Calculated properties

Compound, Case, Functional, Remark, "E_seg at the most stable site (reference: most stable site in bulk Al, negative = bound) [eV]"
Ti at the Σ11 (332)[11̄0] STGB of Al (fcc), solute coverage 0.89 atoms/nm², PBEsol, the same calculation in r2SCAN missed its lab check, -0.05